We ran ωB97X-D3(BJ) on gaseous C2F3⁻ (singlet, anion of: trifluorovinyl radical) and found that its zero-point energy is 0.417 eV, its lowest harmonic wavenumber is 241 cm-1 and its highest harmonic wavenumber is 1675 cm-1.
When an In atom (bonded to 5 O at 2.07 to 2.48 Å) in non-crystalline In–Ga–Zn oxide with [In]:[Ga]:[Zn] = 2:1:1 (defect-free, quenched sample 6) is calculated with LAK on r2SCAN geometries (remark: such values missed their lab check, which had only other elements; a learned potential made the glass; the sign means little, as η is near 1), the quadrupole coupling C_Q of ¹¹⁵In is 225 MHz.
We ran B2GP-PLYP-D3(BJ)//ωB97X-D3(BJ) on the WOF + O channel of gas-phase WO$_{2}$F dissociation (remark: not checked against measurements) and found that its bond dissociation energy at 0 K is 7.32 eV.
When an isolated pair of neutral Sn and Au atoms (lowest electronic state found, spin-unrestricted) is calculated with scalar-relativistic r2SCAN, the expectation value of S² (0.9 Å apart) is 0.75, the expectation value of S² (1 Å apart) is 0.76, the expectation value of S² (1.1 Å apart) is 0.76, the expectation value of S² (1.2 Å apart) is 3.76, the expectation value of S² (1.3 Å apart) is 3.76 and the expectation value of S² (1.4 Å apart) is 3.76.
When the reaction MoI* + H* → Mo* + HI* on Si-terminated hexagonal MoSi2(10-11) is calculated with RPBE//rev-vdW-DF2 (remark: this method puts whole depositions too far uphill), the reaction energy (each species adsorbed separately) is 2.31 eV.
When a surface O atom (bonded to 3 Mo, and to Si of the adsorbate; 0.3 Å above the adsorbate-free surface's top heavy atom) beside reacted SiHCl3 (split into Cl2HSi (on O) and Cl (on Mo)) on O(2×1)/Mo(110) with threefold-hollow adsorption at θ_O = 0.5 (coverage 0.89 per nm²) is calculated with r2SCAN+rVV10 (remark: other products may be lower), the shortest bond length O-Mo is 2.15 Å, the longest bond length O-Mo is 2.25 Å and the bond length O-Si (to the adsorbate) is 1.65 Å.
When CsCl-type ScRu is calculated with DFT-PBEsol (remark: not checked against measurements), the electron-phonon coupling constant λ is 0.438, the transport electron-phonon coupling constant λ_tr is 0.408 and the logarithmic average phonon energy ω_log is 18.0 meV.
We ran HSE06-D3(BJ)//r2SCAN+rVV10 on the reaction OH* + aniline → NHPh* + H2O (surface group's replacement) on α-phase Al$_{2}$O$_{3}$(0001) surface after hydroxylation, with an areal density of bridging OH of 15.3 nm⁻² (1.37 nm² cell) (remark: not checked against measurements) and found that its adsorption energy before reaction (negative if bound) is -0.79 eV and its reaction energy (from the separated reactants to the separated products, at the best site found) is 0.54 eV.
We ran scalar-relativistic r2SCAN on a neutral Tc atom interacting with a neutral Sn atom in vacuum (lowest electronic state found, positive if the Sn end is positive) and found that its dipole moment (1.4 Å apart) is -0.95 D, its dipole moment (1.5 Å apart) is 0.56 D, its dipole moment (1.6 Å apart) is 0.26 D, its dipole moment (1.8 Å apart) is -1.20 D, its dipole moment (2 Å apart) is -1.64 D and its dipole moment (2.2 Å apart) is -1.81 D.
When V_O–2H complex near the interface of a-Al$_{2}$O$_{3}$ on a-InGaZn$_{4}$O$_{7}$ (0.2 Å into the amorphous InGaZn4O7 from interface 2) is calculated with DFT-HSE06 (remark: one site in one model; a metastable level; includes a wider rearrangement of the stack; this method missed its lab check), the transition level above valence band of amorphous InGaZn4O7 (+1/0) is 2.08 eV.
When a neutral C atom interacting with a neutral Ru atom in vacuum (lowest electronic state found, head-on collision, by centre-of-mass energy) is calculated with scalar-relativistic PBE0 (remark: not checked against measurements), the distance of closest approach (at 1000 eV) is 0.4029 Å and the distance of closest approach (at 3000 eV) is 0.2598 Å.
We ran PBE0-D3(BJ)/SMD//B3LYP-D4 on Ta–N bond cleavage in TaO(OH)$_{2}$-NHTaO(OH)$_{2}$ (a cluster model of an oxidized tantalum nitride surface) by HF in aqueous solution (3 further explicit waters, etchant at 1 mol/L, a path on which the metal first binds the new group) (remark: this method missed its lab check; includes the metal's uptake of water; the metal may hold too few waters; forms with a further bridge, which can be much lower, were left out) and found that its Gibbs energy of the reactant complex relative to the separated reactants (25 °C) is -72.0 kJ/mol, its Gibbs energy of the first transition state relative to the separated reactants (Ta-F forms and H transfer, 25 °C) is 22.1 kJ/mol, its Gibbs energy of the intermediate relative to the separated reactants (with the bond whole and a new group other than water on the metal, 25 °C) is -61.6 kJ/mol, its Gibbs energy of the second transition state relative to the separated reactants (Ta-N breaks, 25 °C) is 58.7 kJ/mol and its Gibbs energy of the product complex relative to the separated reactants (25 °C) is -165.0 kJ/mol.
We ran r2SCAN+rVV10//rev-vdW-DF2 on the reaction RuO(Cp)* → RuO* + (Cp)* on Ru(10-15) (remark: the same calculation in rev-vdW-DF2 missed its lab check; the barrier may be too low, as DFT didn't follow the whole path) and found that its activation barrier from the adsorbed reactant is 0.34 eV.
When the gas-phase dissociation CNMe⁺ → CN + CH3⁺ (parent molecule: methyl isocyanide) is calculated with ωB97M-V//ωB97X-D3(BJ) (remark: not checked against measurements), the dissociation energy at 0 K is 2.86 eV.
We ran rev-vdW-DF2 with HSE06 band edges on Y on Si's site in zinc-blende GeSi [F-43m] (with the pure elements as reservoirs) (remark: not converged with the cell's size; not checked against measurements) and found that its formation energy with Fermi level in mid gap is 1.35 eV and its most stable charge with Fermi level in mid gap is -1 e.
We ran r2SCAN+rVV10 on the point defect Sn$_{Te}$ in rhombohedral GeTe and found that its Bader charge of the Sn atom (defect charge -2) is -0.03 e.
When the reaction Ir(C2H4)2(Cp)* → Ir(cyclo[CCHCHCHCH])(C2H4)2* + H* on Si-terminated IrSi(011) (axes b < a < c) is calculated with harmonic transition-state theory on rev-vdW-DF2 (remark: this method missed its lab check on barriers), the log10 of the backward rate constant in s⁻¹ (300 °C, per site at unit coverages) is -4.6 and the log10 of the reaction probability per collision from the gas (300 °C) is -0.5.
When ReF$_{5}$⁺ formation from gas-phase ReF$_{6}$ (e⁻ + ReF$_{6}$ → ReF$_{5}$⁺ + F + 2e⁻) is calculated with B2GP-PLYP-D3(BJ)//ωB97X-D3(BJ) (remark: not checked against measurements), the thermochemical threshold energy at 0 K is 14.19 eV.
We ran optB88-vdW//rev-vdW-DF2 on splitting of CH$_{2}$CO* into co-products CH$_{2}$* and CO* on the (111) face of platinum (remark: not checked against measurements) and found that its reaction energy (each species adsorbed separately) is -0.38 eV.
We ran r2SCAN with semicore states on an In atom (bonded to 6 O at 2.04 to 2.49 Å) in a-In-Zn-O (cation ratio In:Zn = 5:1) (defect-free, quenched sample 1) (remark: such values missed their lab check, which had only other elements; a learned potential made the glass) and found that its quadrupole coupling C_Q of ¹¹⁵In is 247 MHz.
When the reaction NH2(surface) + 1/2 Cl2(g) → Cl(surface) + 1/2 N2(g) + H2(g) on rearranged form of amorphous Si3N4 with NH2 and NH, after replacing 0.9 NH2 per nm² by Cl (1.16 nm² cell) is calculated with r2SCAN+rVV10 (remark: not checked against measurements; its edge-sharing tetrahedra may be unusually reactive; one patch of a glass that a learned potential made), the mean reaction energy (from zero up to this coverage) is -0.54 eV.
When the etch step (*O)2Si(CH3)2 + HF(g) → (*O)2SiF(CH3) + CH4(g) (HF replacing CH3) on amorphous SiO2 with 4.1 Si-CH3 per nm² (at the Si that starts bonded to O at 1.64, O at 1.65, C at 1.84 and C at 1.85 Å, whose 1.84 Å bond breaks, 1.45 nm² cell) is calculated with transition-state theory on HSE06-D3(BJ)//r2SCAN+rVV10 (remark: r2SCAN+rVV10 missed its lab check on barriers; may include the release of crowding strain; one patch of a glass that a learned potential made; one site of one small amorphous model), the log10 of the rate of crossing the barrier in s⁻¹ (from the gas at 1 Torr, per free site, 25 °C) is -23.3, the log10 of the rate of crossing the barrier in s⁻¹ (from the gas at 1 Torr, per free site, 250 °C) is -12.3, the log10 of the rate of crossing the barrier in s⁻¹ (from the gas at 1 Torr, per free site, 600 °C) is -6.3, the log10 of the rate constant of crossing the barrier in s⁻¹ (from the adsorbed state, 25 °C) is -19.8, the log10 of the rate constant of crossing the barrier in s⁻¹ (from the adsorbed state, 250 °C) is -6.4 and the log10 of the rate constant of crossing the barrier in s⁻¹ (from the adsorbed state, 600 °C) is 0.7.
We ran transition-state theory on rev-vdW-DF2//r2SCAN+rVV10 on the reaction O-H* + Hf(NMe2)4 → O-Hf(NMe2)3* + HNMe2 (Hf(NMe2)4 = tetrakis(dimethylamido)hafnium) at a full inhibitor layer of methanethiol (bound by MeSH + OH* → CH3S* + H2O; 3.3 per nm²), less one molecule per cell, on amorphous HfO2 with 6.7 OH per nm² (1.19 nm² cell, gas at 10 Pa) (remark: not checked against measurements; one patch of a glass that a learned potential made; with estimated vibrations) and found that its log10 of the rate constant of the reaction from the adsorbed state in s⁻¹ (250 °C) is 12.8 and its log10 of the reaction probability per collision (250 °C) is -0.1.
When the point defect Ti$_{i}$ in zincblende CdS is calculated with DFT-HSE06 (remark: a lower state may be missing; this method missed its lab check on levels), the emission width at 300 K (hole capture at charge +2) is 0.46 eV.
We ran DFT-r2SCAN on Al on Zr's site next to interstitial H in monoclinic ZrO2 [P21/c] (charge -2, C1 symmetry, local vibrational mode: the highest of 3) and found that its share of the mode's kinetic energy (on the defect's H) is 0.97.
We ran DFT-r2SCAN on the C$_{O}$-H$_{i}$ associate in HfZrO$_{4}$ [No. 7] (polar orthorhombic phase, Hf and Zr in alternate (001) planes, charge +3, at a 3-fold site of O, C1 symmetry, local vibrational mode: the highest of 5, mainly a stretch of C-H) (remark: the structure may be metastable in r2SCAN; the neighbours' giving way would lower it by roughly 1%) and found that its anharmonic fundamental wavenumber (along this mode alone) is 2890 cm-1, its anharmonic first-overtone wavenumber is 5667 cm-1, its anharmonic fundamental wavenumber (with D in place of H) is 2137 cm-1, its anharmonic H/D wavenumber ratio is 1.353 and its anharmonic change of the wavenumber (from the harmonic one) is -3.9 %.
We ran PBEsol on HSE06 geometries on the point defect Cu$_{Ti}$ in anatase TiO$_{2}$ (charge 0, spin 3/2, about C2v symmetry, nucleus: Ti with 6 O at 1.81 to 2.10 Å, 3.15 Å from the atom with the most spin, mean of 2 alike) (remark: a lower, rearranged state exists) and found that its net spin on the atom (in its Voronoi cell) is -0.020 electrons.
When the gas-phase reaction MgCl(OtBu) → MgCl + OtBu is calculated with r2SCAN-D4//PBE0-D3(BJ) (remark: not checked against measurements), the bond dissociation enthalpy at 298 K is 373.7 kJ/mol.
When the reaction Al(CH3CH(CH2)CH3)2(dmap)* → Al(CH3CH(CH2)CH3)(dmap)* + CH3CH(CH2)CH3* on Al/Ni-terminated NiAl(110) (dmap: 1-dimethylamino-2-propoxide) is calculated with optB88-vdW//rev-vdW-DF2 (remark: the same calculation in rev-vdW-DF2 missed its lab check), the activation barrier from the adsorbed reactant is 0.46 eV and the energy of the transition state relative to the gas-phase reactant is -1.56 eV.
We ran DFT-r2SCAN on Pca2₁ ZrO$_{2}$ with an uncompensated oxygen-vacancy concentration of 3.12% of the O sublattice (stress-free, Zr32O62 cell, uniform polarization reversal with oxygen crossing the cation planes, through Pbcm) (remark: not checked against measurements) and found that its switching barrier is 125.4 meV per formula unit, its energy of the reversed state relative to the start, with the dopants left in place is 2.0 meV per formula unit and its spontaneous polarization (half the charge switched along c) is 65.9 μC/cm².
We ran ωB97M-V/SMD//B3LYP-D4 with no outer waters on the aqueous species MoF$_{2}$(OH)$_{2}$(H$_{2}$O)$_{2}$⁻ (octahedral, quartet) and found that its lowest Wiberg bond order from Mo to F is 0.41, its highest Wiberg bond order from Mo to F is 0.47, its lowest Wiberg bond order from Mo to hydroxide is 0.52, its highest Wiberg bond order from Mo to hydroxide is 0.58, its lowest Wiberg bond order from Mo to water is 0.24 and its highest Wiberg bond order from Mo to water is 0.26.
When the point defect Ir$_{Al}$ in wurtzite AlN (charge +2) is calculated with DFT-HSE06 (remark: from a small supercell, whose images affect the defect strongly), the on-site force constant of Ir (softest direction) is 17.5 eV/Å², the on-site force constant of Ir (intermediate direction) is 34.4 eV/Å² and the on-site force constant of Ir (stiffest direction) is 34.4 eV/Å².